First-principles data

Compound, Space group, System, Functional, Remark, Calculated gap between filled and empty levels [eV]
wurtzite beryllium telluride, -, "neutral Be_i defect, 48-atom cell", DFT-HSE06, -, 1.276
trigonal MoSTe, P3m1, "N_S defect (site 4 of 4), 25% N", DFT (LDA), -, 0.000
Ga3AsSb2, Imm2, "Si substituting for Ga (next to 2 As and 2 Sb), 1 in 15", DFT-PBEsol, -, 0.000
trigonal Bi6TeSe5, P3m1, "neutral V_Se defect (site 2 of 5), 36-atom cell", PBEsol+D3(BJ), -, 0.000
trigonal TiSnS3Se, P3m1, "As_Se defect, 1 in 4", PBE+D3(BJ), -, 0.000
orthorhombic GaAlAsSb, Pmm2, "Pb_Ga defect, 1 in 8", revPBE+D3(BJ), -, 0.000
In2AlSb3, P3m1, "Ge substituting for In (site 2 of 2), 25% Ge", DFT-PBEsol, -, 0.000
trigonal MgMnTe2, P3m1, "neutral V_Te defect (site 6 of 6), 36-atom cell", DFT-PBE, -, 0.195
rhombohedral Fe4Si3Ge, R3, "neutral Fe_Si defect, 32-atom cell", r2SCAN+rVV10, "doubtful: the moment doesn't fit the electron count, so bands are partly filled on this k-mesh", 0.000
monoclinic W5S4Se2Te4, Cm, "Sb_W defect (next to 3 S, 2 Se and 1 Te), 10% Sb", r2SCAN+D3(BJ), -, 0.079
triclinic Sn2GeSSe5, P1, "neutral Se_i defect, 36-atom cell", DFT (LDA), -, 0.000
Heusler TiFe2Sn, -, "neutral V_Sn defect, 32-atom cell", DFT-PBE, "doubtful: the moment doesn't fit the electron count, so bands are partly filled on this k-mesh", 0.000
rhombohedral Ge3Si2, R3m, "P_Ge defect (site 1 of 6), 16.7% P", RPBE, -, 0.000
hexagonal WSeTe, P-6m2, "Bi_W defect (next to 6 Te), 1 in 8", optB88-vdW, -, 0.000
trigonal Ga3Al3As5Sb, P3m1, -, DFT (LDA), -, 0.000
orthorhombic SiSn, Pmm2, "As_Sn defect (site 3 of 4), 25% As", DFT (LDA), -, 0.000
CdZn4S4Te, Cm, "Al substituting for Zn (site 2 of 4), 1 in 12", DFT-PBE, -, 0.000
orthorhombic InGa2Al2As5, Imm2, "Fe_Ga defect (site 2 of 2), 1 in 6", revTPSS, "doubtful: the moment doesn't fit the electron count, so bands are partly filled on this k-mesh", 0.000
Hg2SeTe, P3m1, "Au substituting for Hg (next to 3 Se and 1 Te), 1 in 18", DFT-PBEsol, -, 0.000
kesterite-type Cu2ZnGeTe4, -, "neutral Ar_i defect, under +0.8% of biaxial strain in the (001) plane, 40-atom cell", DFT (LDA), -, 0.000
SnSi5, P2/m, "neutral Sn-on-Si antisite (site 2 of 5), 24-atom cell", DFT-PBE, -, 0.000
tetragonal LiMnNbO4, P4_322, "F_O defect (site 1 of 2), 1 in 16", DFT-PBE, -, 0.000
monoclinic Ga6As5Bi, Cm, "Ge_Ga defect (site 2 of 6), 1 in 18", DFT-PBEsol, -, 0.000
trigonal InGaAs2, P3m1, "Ge_As defect (next to 3 Ga and 1 In), 1 in 18", DFT-PBE, -, 0.000